Computed values

| crystal | system | theory | remark | result |
|---|---|---|---|---|
| elementary step CH3NCHC* → CH2NCHC* + H* at the Co/Si-terminated (100) surface of CoSi | - | harmonic transition-state theory on RPBE//rev-vdW-DF2 | - | log10 of the forward rate constant in s⁻¹ (200 °C) -1.7; log10 of the forward rate constant in s⁻¹ (300 °C) 0.8; log10 of the forward rate constant in s⁻¹ (400 °C) 2.6; log10 of the backward rate constant in s⁻¹ (300 °C, per site at unit coverages) 10.0 |
| reaction Rh(C2H4)2(Cp)* + H* → Rh(C2H4)2* + CpH* on Rh(111) precovered with 5.1 H per nm² | cell cross-section 1.57 nm^2 | harmonic transition-state theory on rev-vdW-DF2 | this method missed its lab check on clean surfaces' barriers; the barrier may be too low, as DFT didn't follow the whole path; DFT didn't follow the whole path; may be too fast, as any rise to the separated fragments isn't counted | log10 of the forward rate constant in s⁻¹ (200 °C, per site at unit coverages) 2.3; log10 of the forward rate constant in s⁻¹ (300 °C, per site at unit coverages) 4.2; log10 of the forward rate constant in s⁻¹ (400 °C, per site at unit coverages) 5.6 |
| low-cristobalite SiO2 (101) facet terminated by single silanols at 4.9/nm² | surface O atom (bonded to Si; accepting an H bond from N, accepting an H bond from O; level with the adsorbate-free surface's top heavy atom) beside reacted Nb(NtBu)(NEt2)3 (turned into C16H41N4Nb (with H2 from the slab, on O)), adsorbate coverage of 0.61 per nm² | HSE06 ΔSCF on r2SCAN+rVV10 geometries | its lab check passed, but had no case like this; other products may be lower | core-level O 1s binding energy (from the vacuum level of the adsorbate-free surface, calibrated to one measured line) 535.00 eV; core-level O 1s binding-energy shift (relative to the substrate's own line) -2.95 eV |
| layered hexagonal (held flat) Al0.75Sc0.25N with Lu on 12.5% of the cation sites | stress-free, one quasi-random Al30Sc12Lu6N48 cell | r2SCAN+rVV10 | not checked against measurements | lattice constant a 3.469 Å; lattice constant c 4.346 Å |